Simulation summary

| Formula | Space group | Case | Method | Volume [Å³ per atom] |
|---|---|---|---|---|
| Na2LaO6I | R-3, #148 | -2% equibiaxial strain in (11-20) | PBEsol | 13.5 |